Simulation summary

compound & space group & method & volume [Å³ per atom] \\
\hline
MgZrNi2 & Fm-3m, cubic & PBEsol & 14.7 \\
Zr2TeSe & Amm2, orthorhombic & PET-OMat-S (machine-learned potential) & 22.1 \\
ZnCd2HgTe4 & P-42m & r²SCAN & 33.5 \\
Sc4As2PSe & P4/mmm & MACE-MPA-0 (machine-learned potential) & 20.0 \\
Be2Zr & Cmmm, orthorhombic & HSE06 & 13.5 \\
Mn4FeNi5 & C2/m, monoclinic & PBEsol & 11.7 \\
K2Ni3Se4 & Fddd, orthorhombic & r²SCAN & 23.3 \\
TiNbCAs & P-3m1, trigonal & r²SCAN & 13.8 \\
Au8CuIn2 & Immm, orthorhombic & PET-MAD-S 1.6 (machine-learned potential) & 18.6 \\
La3Rh2AgIn3 & P-62m, hexagonal & r2SCAN+rVV10 & 23.6 \\
Zr3TaPt2Ge4 & Cm, monoclinic & SevenNet-0 (machine-learned potential) & 18.1 \\
V3PtN & C2/m & PET-OMat-S (machine-learned potential) & 12.1 \\
NbV3Cr2Co2 & I4mm, tetragonal & PET-OMat-S (machine-learned potential) & 12.8 \\
GaAl2As3 & P63mc, hexagonal & PET-OMat-S (machine-learned potential) & 23.6 \\
Cd5SSe4 & C2/m, monoclinic & r²SCAN & 22.5 \\
FrLi2AgS2 & C2/m, monoclinic & PET-MAD-S 1.6 (machine-learned potential) & 32.9 \\
Cd6S5Te & C2 & PBEsol & 26.1 \\
RbIF & I4/mmm, tetragonal & PET-MAD-S 1.6 (machine-learned potential) & 30.3 \\
Ta5Ni8 & R-3m, rhombohedral & PBEsol & 13.1 \\
Sn2SiGeN4 & Cm, monoclinic & r²SCAN & 13.3 \\
ZrMnZn2Cu2 & Imm2 & LDA & 13.4 \\
KNa2GaH6 & Fm-3m, cubic & HSE12s & 14.4 \\
Ag3AlGa2S6 & P31m, trigonal & PET-OMAD-S (machine-learned potential) & 18.2 \\
BaSr3Pd4Te4 & C2, monoclinic & r²SCAN & 27.9 \\